Calculated properties

formula & method & remark & result \\
\hline
In$_{0.25}$Al$_{0.75}$N/In$_{0.1875}$Al$_{0.375}$Ga$_{0.4375}$N heterojunction on ZnO(0001) & HSE06+SOC & this method failed a lab check: barrier for holes & hole barrier from the first layer into the second -0.166 eV \\
hexagonal YSi$_2$(11$\bar{2}$0) deposited on Ag$_3$PSe$_4$(010) & r2SCAN+rVV10 with HSE06 band edges & this method failed a lab check: a barrier's change between two metals on one substrate & electron barrier 0.667 eV; hole barrier 0.661 eV \\
Au(111) on Rb$_2$SnCl$_6$(111), coincidence cell 2 & r2SCAN+rVV10 & this method failed a lab check: work of separation & work of separation 0.372 J/m² \\
SiGe(110) on a ScAuSn(110) substrate & r2SCAN+rVV10 with HSE06 band edges & - & valence offset (film less substrate) -0.478 eV; conduction offset (film less substrate) 0.374 eV \\
a-SiO$_2$ covered by PdTc & DFT (r2SCAN) & a learned potential made the glass & effective work function 4.53 eV; work function of the parted electrode 4.53 eV; unrelaxed work of separation 0.560 J/m² \\
InN(10$\bar{1}$0) on a BaTe$_2$(101) substrate & r2SCAN+rVV10 with HSE06 band edges & - & valence offset (film less substrate) -0.973 eV; conduction offset (film less substrate) -1.37 eV \\
fcc Co(111) on Rb$_2$SnCl$_6$(111) & r2SCAN+rVV10 & - & shortest distance across 2.33 Å; interface dipole 1.11 eV \\
Al(100) on Mo(110), coincidence cell 3 & r2SCAN+rVV10 & - & work of separation 4.11 J/m²; shortest distance across 2.55 Å; contact potential -0.414 eV \\
GeS(100) on an AgGaSe$_2$(110) substrate & r2SCAN+rVV10 with HSE06 band edges & - & valence offset (film less substrate) 0.582 eV; conduction offset (film less substrate) 0.882 eV \\
hexagonal C(0001) on Ba$_3$In$_2$O$_6$(001) & r2SCAN+rVV10 & - & shortest distance across 3.13 Å; interface dipole 0.0229 eV \\
PtGe$_2$(010) deposited on hexagonal Si$_3$N$_4$(10$\bar{1}$0) & r2SCAN+rVV10 with HSE06 band edges & this method failed a lab check: a barrier's change between two metals on one substrate & electron barrier 4.00 eV; hole barrier 1.79 eV \\
Al$_4$C$_3$(0001) on hexagonal BN(0001) & r2SCAN+rVV10 & - & work of separation 0.374 J/m²; shortest distance across 3.50 Å; interface dipole 0.369 eV \\
Pm-3m ZrIr3(110) on P-42m AgIn5Se8(001) & r2SCAN+rVV10 with HSE06 band edges & this method failed a lab check: a barrier's change between two metals on one substrate & electron barrier 0.511 eV; hole barrier 0.670 eV \\
monolayer InOCl stacked on monolayer antimonene & HSE06 with r2SCAN's spin-orbit shift & - & calculated lower sheet's gap 1.47 eV; calculated upper sheet's gap 4.25 eV \\
monolayer CH stacked on monolayer Mo$_{0.25}$W$_{0.75}$Se$_2$ & r2SCAN+rVV10 with HSE06 band edges & this method failed a lab check: barrier for holes & hole barrier from the lower sheet into the upper 0.0508 eV \\
rhombohedral MoS$_2$(0001) on a Te$_2$O$_5$(001) substrate & r2SCAN+rVV10 with HSE06 band edges & - & valence offset (film less substrate) 2.58 eV; conduction offset (film less substrate) 0.655 eV \\